Calculated properties

fcc copper, migration of the Al_Cu–V_Cu pair, path: the lowest for long-range travel by DFT (r2SCAN) -> migration energy barrier 0.76 eV
amorphous InGaZnO4 with a low mass density of 5.53 g cm⁻³, In atom (with a share of the trapped electrons; neighbours O at 2.12, 2.13 and 2.13 Å; nearest metal Zn at 2.58 Å; 3.79 Å from the defect) at an O vacancy holding one H (charge -1; as H on metal; the missing O was bonded to 1 Ga and 2 Zn; nearest metals Zn at 1.8 Å, Zn at 2.5 Å, Ga at 2.7 Å, Zn at 3.4 Å and Ga at 3.8 Å) by LAK ΔSCF on r2SCAN geometries (remark: not checked against measurements; a learned potential made the glass; metals trap two of the electrons, and in HSE06 such forms are almost never as stable as charge +1; without the cell's charged background, about 0.2 eV higher per unit of positive charge) -> In 3d chemical shift in binding energy, referenced to the average of all In sites in the defect-free film -0.55 eV
H interstitial in amorphous In-Ga-Zn-O (In:Ga:Zn = 1:2:1), sample #2, 171 atoms by r2SCAN + transition-state theory (remark: a learned potential made the glass; the activation energy is too high, to judge by measurements) -> activation energy of the defect diffusion coefficient, charge +1, 100–400 °C 1.36 eV, log10 D0 (cm²/s), q = +1, 100–400 °C -1.6
Si(111), with one H on each top Si atom, etch step (*Si)Ge(OH)3 + HF(g) + H2O(g) → *SiH + GeF(OH)3(g) + H2O(g) (HF breaking the last Ge-Si back bond, with H2O as the proton's relay), 1.15 nm² cell by HSE06-D3(BJ)//r2SCAN+rVV10 (remark: not checked against measurements) -> ΔEco-ads of the two molecules prior to reaction (negative means binding) -1.11 eV, ΔE_rxn (separated reactants → separated products) 0.17 eV, energy of reaction from the isolated reactants to the adsorbed products, without desorption -0.61 eV, energy change on desorption of both gaseous products 0.78 eV
amorphous oxide of In and Zn in the atomic ratio 5:1, In atom (neighbours O at 2.08, 2.13, 2.22 and 2.22 Å; H at 1.84 Å; nearest metal Zn at 2.97 Å; 1.84 Å from the defect) at an O vacancy holding one H (charge +1; as H on metal; the missing O was bonded to 4 In; nearest metals In at 2.0 Å, In at 2.2 Å, In at 2.8 Å, In at 3.0 Å and In at 3.6 Å) by LAK ΔSCF on r2SCAN geometries (remark: not checked against measurements; a learned potential made the glass; without the cell's charged background, about 0.2 eV higher per unit of positive charge) -> In 3d chemical shift in binding energy, referenced to the average of all In sites in the defect-free film 0.43 eV
amorphous In-Ga-Zn oxide (In:Ga:Zn = 1:3:2), O atom (neighbours Ga at 1.94 Å (which has 4 O), Ga at 1.94 Å (4 O), Zn at 2.11 Å (4 O), In at 2.24 Å (5 O); 3.72 Å from the defect) at an O vacancy (charge +2; the missing O was bonded to 2 In, 1 Ga and 1 Zn; nearest metals Ga at 2.1 Å, In at 2.3 Å, Zn at 2.5 Å, In at 2.7 Å and Ga at 3.6 Å) by LAK ΔSCF on r2SCAN geometries (remark: not checked against measurements; a learned potential made the glass; includes a lasting rearrangement of the glass; without the cell's charged background, about 0.2 eV higher per unit of positive charge) -> O 1s chemical shift in binding energy, referenced to the average of all O sites in the defect-free film 0.84 eV
transition structure for forming Rh(CO)2 and SiH3Cl from RhCl(CO)2 and SiH3 by gas-phase abstraction, on the doublet potential energy surface by ωB97X-D3(BJ) -> imaginary frequency magnitude 164 cm⁻¹, length of the extra rhodium-silicon bond connecting the two reaction partners 2.49 angstrom, Rh-Si Mayer bond order (extra bond between the reactants) 0.56, Hirshfeld fragment charge (first reactant) -0.01 e, integrated spin density on the atoms of reactant 1 0.98
substitutional Mo on one Al site 5.3 Å below the Al-terminated Al3Ta(110) surface by r2SCAN+rVV10 on rescaled rev-vdW-DF2 geometries (remark: the same calculation in rev-vdW-DF2 missed its lab check on pure metals) -> formation energy of substitutional Mo on the Al site (referenced to the elemental solids) 1.80 eV
Ru2Al3 [I4/mmm], neutral Ru vacancy, removed Ru referred to the pure element by DFT (r2SCAN) (remark: not checked against measurements) -> energy of formation 2.7 eV
the gas-phase reaction MoCl4(thf)2 + NH3 → MoCl3(NH2)(thf)2 + HCl, thf: tetrahydrofuran by ωB97M-V//PBE0-D3(BJ) (remark: not checked against measurements) -> reaction enthalpy change, ΔH_rxn (298 K) 23.4 kJ mol⁻¹, Gibbs energy change on reaction at 298 K and 1 bar 19 kJ mol⁻¹, Gibbs energy change on reaction at 500 K and 1 bar 16 kJ mol⁻¹, Gibbs energy change on reaction at 700 K and 1 bar 13 kJ mol⁻¹
the reaction Ru(Me-amd)2(CO)2* → Ru(Me-amd)2(CO)* + CO* on Ru(0001) precovered with 5.0 H per nm², 1.59 nm² cell, Me-amd: N,N'-dimethylacetamidinate by optB88-vdW//rev-vdW-DF2 (remark: the same calculation in rev-vdW-DF2 missed its lab check on clean surfaces' barriers; the search may have missed a lower arrangement of the layer) -> activation barrier relative to the adsorbed reactant 0.56 eV, saddle-point energy with respect to the gaseous reactant -2.93 eV, transition-state energy relative to that on the clean surface, both referenced to the gas phase 0.19 eV
(Al,Ta)-codoped HfO2 in the non-polar Pbcn phase, with Al on 3.12% and Ta on 3.12% of cation sites, no applied stress, one SQS realization with cell contents Hf30AlTaO64 by DFT (PBEsol) (remark: not checked against measurements) -> shortest cell edge in the pseudocubic setting 4.887 angstrom, intermediate pseudocubic lattice parameter 5.179 angstrom, length of the longest pseudocubic cell edge 5.696 angstrom
Ge replacing In, plus added H, near the interface of an amorphous Al2O3 layer on amorphous In3GaZn2O8, d_int = 2.3 Å (in a-In3GaZn2O8, from interface #1) by hybrid DFT (HSE06) (remark: one site in one model; not checked against measurements) -> hydrogen binding energy with respect to interstitial H 5.3 Å into amorphous In3GaZn2O8 (positive = bound), Fermi level at the valence-band maximum of amorphous In3GaZn2O8 -0.07 eV, Eb(H) referenced to H interstitial 5.3 Å inside a-In3GaZn2O8, bound > 0, EF = midgap of a-In3GaZn2O8 -0.07 eV, energy to release H to an interstitial site 5.3 Å into amorphous In3GaZn2O8, Fermi level at the CBM of amorphous In3GaZn2O8 -0.07 eV
Si nitride Si-N scission by HF (Si(NH2)3-NHSiH3 cluster, aqueous phase), 3 added explicit waters, c(etchant) = 1 mol/L, along the associative path by ωB97M-V/SMD//B3LYP-D4 (remark: this method missed its lab check) -> electronic energy change from the isolated reactants to intermediate 3 (adduct) -79.4 kJ mol⁻¹, ΔEel(separated reactants → TS4, Si–N scission) -69.7 kJ mol⁻¹, ΔE_elec of the product complex vs. separated reactants -143.1 kJ mol⁻¹
gaseous SnH3(NH2), name: amidotrihydridotin by B2GP-PLYP-D3(BJ)//ωB97X-D3(BJ) (remark: not checked against measurements) -> IP_vert 9.53 eV, AIE 8.72 eV
amorphous oxide of In and Zn in the atomic ratio 1:3, Zn atom (neighbours O at 1.91, 1.94, 1.96 and 1.98 Å; nearest metal Zn at 2.91 Å; 2.41 Å from the defect) at interstitial H (charge +1; as a hydroxyl; nearest metals Zn at 2.4 Å, Zn at 2.4 Å, Zn at 2.5 Å, Zn at 2.9 Å and Zn at 2.9 Å) by HSE06 on r2SCAN geometries (remark: such values missed their lab check; a learned potential made the glass) -> ⁶⁷Zn C_Q 7.8 MHz, electric-field-gradient (EFG) asymmetry η 0.43
amorphous Si3N4 with 4.3×10¹⁴ cm⁻² NH2 and 4.3×10¹⁴ cm⁻² NH, reaction Mo(CO)6 → Mo(CO)5* + CO, A = 1.16 nm², P = 10 Pa by transition-state theory on r2SCAN+rVV10 (remark: not checked against measurements; its edge-sharing tetrahedra may be unusually reactive; one patch of a glass that a learned potential made; the slab has a lower form) -> EA (Arrhenius) for volatile product desorption at 250 °C 0.22 eV, log₁₀ of the Arrhenius prefactor for desorption of the gaseous reaction product, in s⁻¹, at 250 °C 14.4, decadic logarithm of the rate constant for release of the gaseous product from the surface in s⁻¹ at 250 °C 12.2
model native CuO_x surface (Cu2O(100), 5.6 bridge-bonded OH per nm²) relative to an amorphous SiO2 surface (4.1 OH per nm²), initial uptake of tricarbonyl(trimethylenemethane)ruthenium after the inhibitor ethanol (100 Pa; a full layer wherever it stays), precursor supplied at 10 Pa by transition-state theory on rev-vdW-DF2//r2SCAN+rVV10 (no better than guessing on published processes) (remark: this method missed its lab check on sticking probabilities; first steps on ideal surfaces, not a film's selectivity; one patch of a glass that a learned potential made; the limits are for a further step that takes 1 s or no time; the reference surface relaxed to a lower form; the slab has a lower form; this approach missed its lab check on selectivity; uptake on oxidised Cu may be too low) -> lower-bound log₁₀ uptake-rate ratio, oxidised Cu/SiO2, at 250 °C -34.4, lower-bound log₁₀ uptake-rate ratio, oxidised Cu/SiO2, at 350 °C -28.7, log10 of the oxidized-Cu/SiO2 uptake rate ratio, upper limit, at 250 °C -32.0, log10 of the oxidized-Cu/SiO2 uptake rate ratio, upper limit, at 350 °C -24.7
gas-phase dissociative ionization e⁻ + tBuSH → StBu⁺ (rearranged) + H + 2 e⁻, parent molecule: tert-butanethiol by PBE0-D3(BJ)//ωB97X-D3(BJ) (remark: not checked against measurements) -> thermochemical onset at 0 K 9.90 eV
free pair of neutral silicon and lanthanum atoms, head-on approach along the lowest potential curve found, at the stated c.m. energy by scalar-relativistic Hartree-Fock (remark: not checked against measurements) -> apsis of the collision at 1 eV 2.090 angstrom, apsis of the collision at 3 eV 1.944 angstrom, apsis of the collision at 10 eV 1.696 angstrom, apsis of the collision at 30 eV 1.434 angstrom, apsis of the collision at 100 eV 1.123 angstrom, apsis of the collision at 300 eV 0.817 angstrom
MgAl2O4 spinel [Fd-3m], Cr on Al's site by r2SCAN with HSE06 band edges (remark: this method missed its lab check on levels) -> ZPL position for electron capture by a center of charge +1 5.31 eV, reorganization energy for electron capture by the q = +1 defect 1.03 eV, ⟨ħω⟩ (e⁻ capture, initial q = +1) 86 meV, S (Huang–Rhys, lower bound) for e⁻ capture at q = +1 12.0, classical electron capture barrier ΔEb (initial charge +1) 4.43 eV, emission linewidth at room temperature for electron capture by the +1 charge state 0.73 eV
the gas-phase ion-pair formation e⁻ + Zn(NEt2) → Zn⁺ + NEt2⁻ + e⁻ by B2GP-PLYP-D3(BJ)//ωB97X-D3(BJ) (remark: not checked against measurements) -> thermochemical onset at 0 K 9.11 eV
gaseous GaHEt, name: ethylhydridogallium by ωB97M-V//ωB97X-D3(BJ) -> gallium 4p content of the orbital vacated by vertical electron removal 46 %, gallium 4s content of the orbital vacated by vertical electron removal 21 %, carbon 2p content of the orbital vacated by vertical electron removal 12 %, hydrogen 1s content of the orbital vacated by vertical electron removal 11 %, hole-orbital weight outside the occupied free-atom shells (vertical ionization) 7 %, root-mean-square (RMS) radius of the orbital from which the electron is removed in vertical ionization 1.8 angstrom
a free-standing (201) film of 8 cation layers cut from antipolar orthorhombic (Pbca) ZrO2, indexed on a 10.1 × 5.3 × 5.1 Å cell, bare by one-shot HSE06 on r2SCAN+rVV10 orbitals and geometries (remark: not checked against measurements; the k-mesh can miss a band edge) -> energy from the valence band maximum to the vacuum level (average of both surfaces) 6.80 eV, mean of the top- and bottom-surface EAs 1.58 eV, computed bandgap (counting any surface states) 5.2 eV